compound	case	functional	remark	result
Be-doped zincblende AlN (12.5% cation substitution) with charge-compensating vacancies on 4.17% of the N sites	stress-free, Al42Be6N46 SQS supercell, one configuration	r2SCAN+rVV10	-	effective coordination number of Al 3.9; mean bond length of Al 1.881 Å; effective coordination number of Be 3.3; mean bond length of Be 1.737 Å; effective coordination number of N 3.9; mean bond length of N 1.860 Å
Al0.75Sc0.25N:Ca,Zr (4.17 and 4.17 cat%, respectively), layered hexagonal structure with the layers fixed flat	stress-free, Al32Sc12Zr2Ca2N48 SQS supercell, one configuration	r2SCAN+rVV10	-	effective coordination number of Al 4.5; mean bond length of Al 1.974 Å; effective coordination number of Zr 4.8; mean bond length of Zr 2.099 Å; effective coordination number of Sc 4.8; mean bond length of Sc 2.115 Å
La-substituted wurtzite Al0.75Sc0.25N (2.08% cation-site substitution)	stress-free, Al35Sc12LaN48 SQS supercell, one configuration	r2SCAN+rVV10	-	effective coordination number of Al 4.0; mean bond length of Al 1.905 Å; effective coordination number of Sc 4.0; mean bond length of Sc 2.077 Å; effective coordination number of La 4.0; mean bond length of La 2.307 Å
wurtzite Al0.75Sc0.25N with Lu on 2.08% of the cation sites	stress-free, one quasi-random Al35Sc12LuN48 cell	r2SCAN+rVV10	-	effective coordination number of Al 4.0; mean bond length of Al 1.904 Å; effective coordination number of Sc 4.0; mean bond length of Sc 2.074 Å; effective coordination number of Lu 4.0; mean bond length of Lu 2.134 Å
wz-AlN:Mg,Zr with 4.17% Mg and 4.17% Zr as percentages of all cation sites	stress-free, Al44Mg2Zr2N48 SQS supercell, one configuration	r2SCAN+rVV10	-	effective coordination number of Al 4.0; mean bond length of Al 1.893 Å; effective coordination number of Mg 4.0; mean bond length of Mg 2.042 Å; effective coordination number of Zr 4.0; mean bond length of Zr 2.049 Å
Pca2_1 Hf0.5Zr0.5O2:(Al,Ge) with 6.25% Al and 3.12% Ge on the cation sublattice and 1.56% charge-compensating V_O on the O sublattice	stress-free, Zr15Hf14Al2GeO63 SQS supercell, one configuration	r2SCAN+rVV10	-	effective coordination number of Al 5.0; mean bond length of Al 1.897 Å; effective coordination number of Hf 6.5; mean bond length of Hf 2.121 Å; effective coordination number of Zr 6.4; mean bond length of Zr 2.133 Å
B-substituted wurtzite Al0.67Sc0.33N (16.7% cation-site substitution)	(0001) film, equibiaxial strain -1%, one SQS realization, cell contents Al24Sc16B8N48	r2SCAN+rVV10	-	effective coordination number of Al 4.0; mean bond length of Al 1.891 Å; effective coordination number of Sc 4.1; mean bond length of Sc 2.084 Å; effective coordination number of B 3.2; mean bond length of B 1.536 Å
wurtzite AlN with Sc on 12.5% of the cation sites	stress-free, one quasi-random Al42Sc6N48 cell	r2SCAN+rVV10	-	effective coordination number of Al 4.0; mean bond length of Al 1.897 Å; effective coordination number of Sc 4.0; mean bond length of Sc 2.056 Å; effective coordination number of N 3.9; mean bond length of N 1.909 Å
rock salt AlN with Ca on 25% of the cation sites and Hf on 25% of the cation sites	stress-free, one quasi-random Al24Ca12Hf12N48 cell	r2SCAN+rVV10	-	effective coordination number of Al 4.7; mean bond length of Al 2.031 Å; effective coordination number of Hf 5.7; mean bond length of Hf 2.189 Å; effective coordination number of Ca 5.7; mean bond length of Ca 2.371 Å
Pca2_1 Hf0.5Zr0.5O2:(Al,Y) with 3.12% Al and 3.12% Y on the cation sublattice and 1.56% charge-compensating V_O on the O sublattice	stress-free, Hf15Zr15AlYO63 SQS supercell, one configuration	r2SCAN+rVV10	-	effective coordination number of Al 4.9; mean bond length of Al 1.882 Å; effective coordination number of Hf 6.7; mean bond length of Hf 2.126 Å; effective coordination number of Zr 6.5; mean bond length of Zr 2.140 Å
antipolar orthorhombic (Pbca) ZrO2 with Al on 3.12% of the cation sites, Gd on 3.12% of the cation sites and compensating vacancies on 1.56% of the O sites	stress-free, one quasi-random Zr30AlGdO63 cell	r2SCAN+rVV10	-	effective coordination number of Al 4.9; mean bond length of Al 1.903 Å; effective coordination number of Zr 6.7; mean bond length of Zr 2.145 Å; effective coordination number of Gd 6.9; mean bond length of Gd 2.306 Å
zinc blende AlN with Zn on 16.7% of the cation sites and Hf on 16.7% of the cation sites	stress-free, one quasi-random Al32Zn8Hf8N48 cell	r2SCAN+rVV10	-	effective coordination number of Al 4.0; mean bond length of Al 1.899 Å; effective coordination number of Hf 4.0; mean bond length of Hf 2.037 Å; effective coordination number of Zn 3.9; mean bond length of Zn 2.040 Å
AlN, layered hexagonal, buckling suppressed by constraint, Lu dopant on 16.7% of cation sites	lattice-matched in plane to wurtzite (0001), biaxially strained by 0%, one SQS supercell (Al40Lu8N48)	r2SCAN+rVV10	-	effective coordination number of Al 3.4; mean bond length of Al 1.835 Å; effective coordination number of Lu 4.4; mean bond length of Lu 2.112 Å; effective coordination number of N 3.3; mean bond length of N 1.855 Å
Al0.67Sc0.33N, layered hexagonal, buckling suppressed by constraint, La dopant on 4.17% of cation sites	stress-free, Al30Sc16La2N48 SQS supercell, one configuration	r2SCAN+rVV10	-	effective coordination number of Al 4.3; mean bond length of Al 1.976 Å; effective coordination number of Sc 4.8; mean bond length of Sc 2.121 Å; effective coordination number of La 4.9; mean bond length of La 2.323 Å
AlN:Zn,Ti (8.33 and 8.33 cat%, respectively), layered hexagonal structure with the layers fixed flat	stress-free, Al40Zn4Ti4N48 SQS supercell, one configuration	r2SCAN+rVV10	-	effective coordination number of Al 4.6; mean bond length of Al 1.946 Å; effective coordination number of Zn 4.7; mean bond length of Zn 2.061 Å; effective coordination number of Ti 4.7; mean bond length of Ti 1.974 Å
HfO2 in the tetragonal P42/nmc phase with 6.25% aluminum and 6.25% tantalum substitution on the cation sublattice	epitaxially strained to the (001) plane of the polar phase at +2% biaxial strain, in its own lowest-energy orientation, single Hf28Al2Ta2O64 SQS	r2SCAN+rVV10	the tetragonal cell is distorted, and is tetragonal only on average	effective coordination number of Al 4.0; mean bond length of Al 1.811 Å; effective coordination number of Hf 6.1; mean bond length of Hf 2.111 Å; effective coordination number of Ta 5.9; mean bond length of Ta 2.007 Å
zinc blende AlN with Mg on 16.7% of the cation sites and Si on 16.7% of the cation sites	stress-free, one quasi-random Al32Mg8Si8N48 cell	r2SCAN+rVV10	-	effective coordination number of Al 3.9; mean bond length of Al 1.887 Å; effective coordination number of Si 3.9; mean bond length of Si 1.772 Å; effective coordination number of Mg 3.9; mean bond length of Mg 2.027 Å
LaAlO3 in its perovskite form	(111) layer biaxially strained by 0%, C2/c space group	r2SCAN+rVV10	not checked against measurements; its symmetry isn't settled	effective coordination number of Al 6; largest displacement of Al from its ideal site 0.00 Å; largest displacement of O from its ideal site 0.18 Å
AlN, layered hexagonal, buckling suppressed by constraint, B dopant on 6.25% of cation sites	stress-free, Al45B3N48 SQS supercell, one configuration	r2SCAN+rVV10	-	effective coordination number of Al 4.4; mean bond length of Al 1.926 Å; effective coordination number of B 3.0; mean bond length of B 1.567 Å; effective coordination number of N 3.9; mean bond length of N 1.868 Å
polar o-phase Hf0.5Zr0.5O2 (Pca2_1) doped with Al on 6.25% of cation sites, with 1.56% of the O sites vacant for charge compensation and a further 3.12% vacant uncompensated	stress-free, Hf15Zr15Al2O61 SQS supercell, one configuration	r2SCAN+rVV10	-	effective coordination number of Al 5.0; mean bond length of Al 1.905 Å; effective coordination number of Hf 6.4; mean bond length of Hf 2.125 Å; effective coordination number of Zr 6.4; mean bond length of Zr 2.137 Å
zinc blende Al0.75Sc0.25N doped with 8.33% B on the cation sites	stress-free, Al32Sc12B4N48 SQS supercell, one configuration	r2SCAN+rVV10	-	effective coordination number of Al 4.0; mean bond length of Al 1.902 Å; effective coordination number of Sc 4.0; mean bond length of Sc 2.067 Å; effective coordination number of B 3.2; mean bond length of B 1.547 Å
Y-substituted wurtzite AlN (25% cation-site substitution)	stress-free, Al36Y12N48 SQS supercell, one configuration	r2SCAN+rVV10	-	effective coordination number of Al 3.9; mean bond length of Al 1.914 Å; effective coordination number of Y 4.1; mean bond length of Y 2.224 Å; effective coordination number of N 3.5; mean bond length of N 1.944 Å
monoclinic P21/c ZrO2 co-doped with Al (6.25%) and Ta (6.25%) on the cation sublattice	stress-free, Zr28Al2Ta2O64 SQS supercell, one configuration	r2SCAN+rVV10	-	effective coordination number of Al 5.4; mean bond length of Al 1.948 Å; effective coordination number of Zr 6.6; mean bond length of Zr 2.133 Å; effective coordination number of Ta 6.6; mean bond length of Ta 2.039 Å
wz-AlN:Zn,Ta with 4.17% Zn and 2.08% Ta as percentages of all cation sites	stress-free, Al45Zn2TaN48 SQS supercell, one configuration	r2SCAN+rVV10	-	effective coordination number of Al 4.0; mean bond length of Al 1.889 Å; effective coordination number of Zn 4.0; mean bond length of Zn 2.022 Å; effective coordination number of Ta 4.0; mean bond length of Ta 1.939 Å